- C9H15BN8 (P-1, No. 2): r2SCAN+rVV10 shifted to the HSE06 gap refractive index at 589 nm (at 17° from a) 1.58, refractive index at 589 nm (at 24° from b) 1.70, refractive index at 589 nm (at 23° from c) 1.76
- MoMn2NaF8 (Cmmm, No. 65): r2SCAN+U shifted to the HSE06 gap refractive index at 589 nm (along a) 1.51, refractive index at 589 nm (along b) 1.53, refractive index at 589 nm (along c) 1.54
- Ga2Sr3P4 (Pnnm, No. 58): r2SCAN+rVV10 shifted to the HSE06 gap refractive index at 589 nm (along a) 3.04, refractive index at 589 nm (along b) 3.30, refractive index at 589 nm (along c) 3.44
- V2Bi4O11 (P1, No. 1): r2SCAN+rVV10 shifted to the HSE06 gap refractive index at 589 nm (at 22° from c) 2.17, refractive index at 589 nm (nearly perpendicular to the ac plane) 2.19, refractive index at 589 nm (at 36° from a) 2.27
- V2RbAsO8 (P-3, No. 147): r2SCAN shifted to the HSE06 gap refractive index at 589 nm (across c) 1.93, refractive index at 589 nm (along c) 2.01
- Ag2GeSiS4 (Pmn21, No. 31): r2SCAN shifted to the HSE06 gap refractive index at 589 nm (along a) 3.20, refractive index at 589 nm (along b) 2.59, refractive index at 589 nm (along c) 2.73
- CdLiF4 (P-1, No. 2): r2SCAN shifted to the HSE06 gap refractive index at 589 nm (at 11° from a) 1.52, refractive index at 589 nm (at 17° from b) 1.56, refractive index at 589 nm (nearly perpendicular to the ab plane) 2.58
- Cd2Cu2Ba2S5 (C2/m, No. 12): r2SCAN shifted to the HSE06 gap refractive index at 589 nm (nearly perpendicular to the bc plane) 2.51, refractive index at 589 nm (at 6° from c) 2.62, refractive index at 589 nm (along b) 2.70
- UP2O8Cl (C2/m, No. 12): r2SCAN shifted to the HSE06 gap refractive index at 589 nm (at 11° from c) 1.71, refractive index at 589 nm (along b) 1.75, refractive index at 589 nm (at 28° from a) 2.00
- AgLuBaSe3 (Cmcm, No. 63): r2SCAN+rVV10 shifted to the HSE06 gap refractive index at 589 nm (along a) 2.80, refractive index at 589 nm (along b) 2.71, refractive index at 589 nm (along c) 2.77
- Rb2NaCmF6 (I4/m, No. 87): r2SCAN shifted to the HSE06 gap refractive index at 589 nm (across c) 1.47, refractive index at 589 nm (along c) 1.48
- C14H9Cl2NO5 (P-1, No. 2): r2SCAN+rVV10 shifted to the HSE06 gap refractive index at 589 nm (at 19° from b) 1.68, refractive index at 589 nm (at 46° from a) 1.85, refractive index at 589 nm (at 27° from c) 2.09